Calculated properties

When strontium arsenate (R-3m) is calculated with HSE, the calculated band gap is 6.15 eV. We ran r²SCAN on Sr2Ti2RuN5 (Immm) (remark: the magnetic order is undecided) and found that its maximum local magnetic moment is 0.22 Bohr magnetons, its magnetization is 0.00 T, its absolute value of the spin polarization at EF is 0.00 % and its energy gain of the FM state over the most stable alternative spin configuration is -2 meV per magnetic atom. We ran r²SCAN on ZrGe7 (Imma) and found that its formation energy per atom is -0.08 eV atom⁻¹. When a (01-15)-oriented surface of Ti3N2 (R-3c) is calculated with r²SCAN, the surface energy γ is 2.60 J/m². When the (21-31) surface of Nb3Mn3ZnSi2 (P-6) is calculated with r²SCAN, the surface energy γ is 2.34 J/m². We ran r2SCAN+rVV10 on Sc3MgPtP5 (P3m1) and found that its average volume per atom is 18.3 Å³ per atom. When TiV2Ge (P4_2/mmc) is calculated with r²SCAN, the average volume per atom is 14.6 Å³ per atom. We ran GGA-PBEsol on CrMn3Ga2 (P4mm) and found that its average volume per atom is 11.5 Å³ per atom. When Sr2NiIrO6 (C2/m) is calculated with r2SCAN+U, the G-modulus is 41 GPa and the E-modulus is 113 GPa. We ran r²SCAN on BaCaS2 (Pmmn) and found that its formation energy per atom is -2.38 eV atom⁻¹. We ran r2SCAN+rVV10 on RuSF2 (P21/c) and found that its average volume per atom is 13.7 Å³ per atom. We ran r2SCAN+U on Sr3NiO4 (R-3c) and found that its formation energy per atom is -2.48 eV atom⁻¹. When BaAg2Se2 (I4_1/amd) is calculated with r²SCAN, the formation energy per atom is -1.02 eV atom⁻¹. When BaZn4O5 (Pca2_1) is calculated with r²SCAN, the formation energy per atom is -1.82 eV atom⁻¹. When AlMo3N5 (C2/m) is calculated with r²SCAN (remark: the magnetic order is undecided), the maximum local magnetic moment is 0.25 Bohr magnetons, the magnetization is 0.01 T, the absolute value of the spin polarization at EF is 53 % and the energy gain of the FM state over the most stable alternative spin configuration is -1 meV per magnetic atom. When Be4As2S (P-4m2) is calculated with diffusion Monte Carlo on cohesion (with LDA's fixed nodes), the diffusion Monte Carlo cohesive energy is 3.61 eV atom⁻¹.